First-principles data

Calculations on monolayer α-In2Se3-type In2SSe2 whose planes run S, In, Se, In, Se from the bottom (coherent reversal at constant lattice from tetrahedral-bottom, octahedral-top, s = all-atom path length, polar form with tetrahedral site at bottom) with r2SCAN+rVV10 (remark: not checked against measurements) yield an electrostatic potential step at s = 2.63 Å (vacuum above minus below) of 0.22 V, an electrostatic potential step at s = 3.04 Å (vacuum above minus below) of 0.72 V, an electrostatic potential step at s = 3.43 Å (vacuum above minus below) of 1.03 V, an electrostatic potential step at s = 3.81 Å (vacuum above minus below) of 1.28 V, an electrostatic potential step at s = 4.2 Å (vacuum above minus below) of 1.45 V and an electrostatic potential step at s = 4.58 Å (vacuum above minus below) of 1.54 V.